Simulation summary

The (1 0 0) facet of Ga1 Ir2 Ti8 (No. 12) (11.3 Å film) was studied in PBEsol, where its E_surf equals 2.50 J/m².